DFT results

[HSE06 hybrid DFT] 4H-SiC, interstitial gold, 4H polytype, charge 0, spin 1/2, about C1 symmetry, nucleus: Si with 2 C at 1.79 to 1.83 Å, 1 Au at 2.15 Å and 2 Si at 2.45 to 2.49 Å, with the most spin (remark: this charge is never the stable one; the isotropic part lacks core polarization): isotropic ²⁹Si hyperfine parameter A_iso = -425 MHz, ²⁹Si dipolar hyperfine coupling T (A∥ = a_iso + 2T) = -50.0 MHz